First-principles data

InHCl [Immm], on the lattice of InHBr
functional: DFT (PBEsol)
mean nearest-neighbour distance: 2.100 Å
average of the 9 shortest interatomic distances from the Cl site: 3.263 Å

In2Al3N5 [R3m], +1% biaxial strain in the (0001) plane
functional: vdW-DF-cx
calculated bandgap energy: 1.0 eV

SnTi2HfC4 [P3m1, no. 156]
functional: PBEsol+DMFT
highest long-lived on-site d-electron moment in the paramagnetic (PM) phase: 0.041 μ_B
largest instantaneous d-shell magnetic moment: 1.479 μ_B

Hf3S4Se2 [Cm, no. 8]
functional: rVV10
formation energy: -1.6 eV atom⁻¹

Mg4CdS2Se3 [R3m, no. 160]
functional: mBJ
calculated minimum direct band gap: 3.430 eV

Al7P5Sb2 [R3m, no. 160]
functional: DFT (r2SCAN)
lowest ω_opt(Γ) (< 0 if imaginary): 39.12 cm⁻¹
direction-averaged lattice contribution to the thermal conductivity at room temperature: 32.84 W/(m K)
phonon thermal conductivity κph in the plane normal to c at room temperature: 42.16 W/(m K)
c-axis component of the lattice thermal conductivity tensor at room temperature: 14.22 W/(m K)
direction-averaged lattice contribution to the thermal conductivity at room temperature with every element isotopically pure: 33.22 W/(m K)

Al2NiRh3 [P4/mmm, no. 123]
functional: hybrid DFT (HSE06)
calculated bandgap energy: 0.0 eV

MgZn5Se6 [P3m1]
functional: DFT (r2SCAN)
formation energy: -0.9 eV atom⁻¹

orthorhombic perovskite YLaO3, +1.2% biaxial strain in the (001) plane
functional: DFT (PBEsol)
energy relative to the unstrained structure: 2.991 meV/atom
mean in-plane normal stress in the tension-positive convention: 2.637 GPa

half-Heusler CoZrAs
functional: DFT (r2SCAN)
me*: 2.23 m_e

Cu7Ag [P4/mmm, no. 123]
functional: SevenNet-l3i5 (machine-learned potential)
remark: without LO-TO splitting
ω_max(Γ): 262 cm⁻¹

Li9Bi2Sb [Immm]
functional: DFT (PBEsol)
mass density: 4.651 g/cm^3
mean nearest-neighbour distance: 2.834 Å
lattice parameter a: 4.665 Å
b-axis lattice constant: 6.588 Å
c-axis length: 13.99 Å
average bond length from Sb to its 8 closest atoms: 2.824 Å